Calculated properties

a free-standing (011) slab of antipolar orthorhombic (Pbca) HfO2 with 8 cation layers (indexed with a = 10.0 Å, b = 5.2 Å, c = 5.0 Å, no adsorbates) was studied in r²SCAN+rVV10 (remark: not checked against measurements), where its interlayer spacing between cation layers 1 and 2 (numbered from the surface, averaged over both faces) equals 1.615 Å, its interlayer spacing between cation layers 2 and 3 (numbered from the surface, averaged over both faces) equals 1.883 Å, its interlayer spacing between cation layers 3 and 4 (numbered from the surface, averaged over both faces) equals 1.805 Å and its interlayer spacing between cation layers 4 and 5 (numbered from the surface, averaged over both faces) equals 1.819 Å.
a vacuum-separated ZrO2 (112) slab containing 8 cation planes and constructed from the tetragonal structure (space group P42/nmc) (indices based on a 3.6 × 3.6 × 5.2 Å unit cell, +3% in-plane biaxial strain, no adsorbates) was studied in r²SCAN+rVV10 (remark: not checked against measurements; it may have no barrier to the lower form; only metastable), where its interlayer spacing between cation layers 1 and 2 (numbered from the surface, averaged over both faces) equals 1.379 Å, its interlayer spacing between cation layers 2 and 3 (numbered from the surface, averaged over both faces) equals 1.962 Å, its interlayer spacing between cation layers 3 and 4 (numbered from the surface, averaged over both faces) equals 1.670 Å and its interlayer spacing between cation layers 4 and 5 (numbered from the surface, averaged over both faces) equals 1.791 Å.
Within r²SCAN+rVV10, a vacuum-separated Hf0.5Zr0.5O2 (101) slab containing 5 cation planes and constructed from the tetragonal structure (space group P42/nmc) (2×1 periodicity, adsorbate-free, plane-by-plane Hf/Zr alternation, hkl relative to a 3.6 × 3.6 × 5.2 Å cell) (remark: not checked against measurements) is found to have an interlayer spacing between cation layers 1 and 2 (numbered from the surface, averaged over both faces) of 2.891 Å and an interlayer spacing between cation layers 2 and 3 (numbered from the surface, averaged over both faces) of 2.936 Å.